Compound	Symmetry	Case	Method	Remark	Result
Mg2CdZn2O5	R-3m	-	GGA-PBEsol	-	c$_{13}$ 104.9 GPa; c$_{33}$ 297.2 GPa; c$_{44}$ 64.64 GPa; Poisson's ratio (Voigt–Reuss–Hill average) 0.303; longitudinal wave speed c$_{L}$ in a polycrystal 6.638 km s⁻¹; aggregate shear-wave velocity V$_{S}$ 3.526 km s⁻¹
Mg$_{7}$S$_{5}$SeTe	No. 160	-	r²SCAN	-	hole effective mass (harmonic mean over directions) 0.354 m0
palmierite-type Nb$_{2}$Ba$_{3}$O$_{8}$	No. 166	biaxial ε$_{∥}$ = -3%, (10$\bar{1}$0) plane	r²SCAN	doubtful: two programs disagree under PBEsol	shortest center-to-vertex distance in the Ba coordination polyhedron 2.494 angstrom
Ga$_{4}$In$_{3}$NAs$_{6}$	No. 8	-	GGA-PBEsol	-	cell volume per atom 22.8 Å³/atom
manganese nickel nitride	No. 115	-	MACE-MPA-0 (machine-learned potential)	doubtful	ΔE$_{f}$ -0.23 eV atom⁻¹
BaNaSF	No. 129	+2.4% axial strain in the [001] direction	r²SCAN	without LO-TO splitting	highest-frequency Γ mode without LO–TO splitting 321 1/cm
SnW$_{2}$S$_{3}$Se$_{3}$	No. 8	biaxial ε$_{∥}$ = +1.6%, (001) plane	r2SCAN+rVV10	-	theoretical bandgap energy 0.35 eV
ZnCdHg2SeTe3	Pmm2	-	Stillinger-Weber (force field)	-	compression modulus 49 GPa
KYIn$_{2}$Cl$_{6}$ (potassium yttrium indium chloride)	No. 146	-	GGA-PBEsol	-	c$_{33}$ 12.11 GPa; c$_{44}$ 5.88 GPa; Poisson's ratio (Voigt–Reuss–Hill average) 0.384; longitudinal wave speed c$_{L}$ in a polycrystal 2.554 km s⁻¹; aggregate shear-wave velocity V$_{S}$ 1.108 km s⁻¹; Debye temperature from elastic constants 117.3 K
ScAg$_{2}$Sb (scandium silver antimonide)	No. 123	-	PET-OMAD-S (machine-learned potential)	-	c$_{44}$ 33.82 GPa; Poisson's ratio (Voigt–Reuss–Hill average) 0.306; longitudinal wave speed c$_{L}$ in a polycrystal 4.040 km s⁻¹; aggregate shear-wave velocity V$_{S}$ 2.135 km s⁻¹; Debye temperature from elastic constants 264.3 K
intermetallic BaGa$_{5}$	No. 191	-	LDA (VWN)	-	near-Fermi-level density of states (DOS, window half-width ≈ 0.2 eV) 0.479 states/eV per atom
beryllium peroxide	No. 205	ε$_{biax}$ = +2% in the (001) plane, all other strains zero	HSE06+BSE	-	binding energy E$_{bind}$ of the lowest momentum-direct exciton 1.919 eV; BSE refractive index at 589 nm 1.906